Simulation summary

amorphous InGaZnO4 of low density (5.24 g/cm³), O atom (bonded to 1 In, 1 Ga and 1 Zn; 3.55 Å from the defect) at an O vacancy (charge 0; the missing O was bonded to 1 In, 1 Ga and 1 Zn; nearest metals Ga at 1.5 Å, Zn at 1.7 Å, In at 2.3 Å, Zn at 3.0 Å and Zn at 3.2 Å) by r2SCAN meta-GGA (remark: not checked against measurements; a learned potential made the glass; the structure isn't a minimum in HSE06; with the core hole its sign may differ) → O 1s binding energy shift in the initial-state approximation, relative to the O mean in the pristine film -0.55 eV, O 1s binding energy shift in the initial-state approximation, relative to the same atom without the defect 0.15 eV
non-crystalline In-Zn oxide of metal composition In:Zn = 1:3, O atom (bonded to 4 Zn; 2.94 Å from the defect) at an O vacancy (charge +2; the missing O was bonded to 1 In and 3 Zn; nearest metals Zn at 1.9 Å, In at 2.6 Å, Zn at 2.7 Å, Zn at 2.7 Å and Zn at 3.1 Å) by r2SCAN meta-GGA (remark: not checked against measurements; a learned potential made the glass; without the cell's charged background, about 0.2 eV higher per unit of positive charge; with the core hole its sign may differ) → O 1s binding energy shift in the initial-state approximation, relative to the O mean in the pristine film -0.45 eV, O 1s binding energy shift in the initial-state approximation, relative to the same atom without the defect 0.24 eV
amorphous In-Ga-Zn oxide (In:Ga:Zn = 4:1:1), O atom (bonded to 3 In and 1 Zn; 3.90 Å from the defect) at interstitial H (charge -1; as a hydroxyl; nearest metals In at 2.3 Å, Zn at 2.4 Å, In at 2.6 Å, In at 2.7 Å and In at 3.4 Å) by r2SCAN meta-GGA (remark: not checked against measurements; a learned potential made the glass; it may ionize in a larger cell; metals trap two of the electrons, and in HSE06 such forms are almost never as stable as charge +1; includes a lasting rearrangement of the glass; without the cell's charged background, about 0.2 eV higher per unit of positive charge; with the core hole its sign may differ) → O 1s binding energy shift in the initial-state approximation, relative to the O mean in the pristine film -0.13 eV, O 1s binding energy shift in the initial-state approximation, relative to the same atom without the defect -0.18 eV
non-crystalline In-Ga oxide of metal composition In:Ga = 3:1, O atom (neighbours In at 2.12 Å (which has 5 O), In at 2.17 Å (6 O), In at 2.17 Å (5 O)), defect-free, melt-quenched sample 3 by r2SCAN meta-GGA (remark: not checked against measurements; a learned potential made the glass) → O 1s binding energy shift in the initial-state approximation, relative to the O mean in the pristine film 0.16 eV
non-crystalline In-Ga oxide of metal composition In:Ga = 2:1, O atom (bonded to 2 In and 1 Ga; 3.33 Å from the defect) (the lower in shift of 2 such) at an O vacancy holding two H (charge +2; as one H on metal and a hydroxyl; the missing O was bonded to 3 In and 1 Ga; nearest metals In at 2.1 Å, Ga at 2.1 Å, In at 2.4 Å, In at 2.6 Å and In at 3.3 Å) by r2SCAN meta-GGA (remark: not checked against measurements; a learned potential made the glass; without the cell's charged background, about 0.2 eV higher per unit of positive charge; with the core hole its sign may differ) → O 1s binding energy shift in the initial-state approximation, relative to the O mean in the pristine film 0.03 eV, O 1s binding energy shift in the initial-state approximation, relative to the same atom without the defect 0.16 eV